monoclinic zirconium oxide (P2₁/c, monoclinic), titanium-vacancy pair (Ti_{Zr}–V_{Zr}) / PBE0 (remark: the host may rearrange around Ti_Zr–v_Zr(-2); Ti_Zr–v_Zr can rearrange into a lower defect) / (−2/−4) charge transition level above the VBM: 2.39 eV
MgZn₃O₄ (Pmn2₁, orthorhombic), hydrogen interstitial / r2SCAN with HSE06 band edges / (+1/0) charge transition level above the VBM: 3.15 eV / (+1/0) charge transition level below the CBM: 0.06 eV
SrY₂S₄ (Pnma, orthorhombic), fluorine substituting for sulfur, site 4c at 0.48 0.25 0.28 / HSE06 / (+1/0) charge transition level above the VBM: 2.73 eV / (+1/0) charge transition level below the CBM: 0.03 eV
CuIn₂PS₂ (I4̄m2, tetragonal), carbon substituting for phosphorus / r2SCAN with HSE06 band edges / (0/−1) charge transition level above the VBM: 0.05 eV / (0/−1) charge transition level below the CBM: 0.93 eV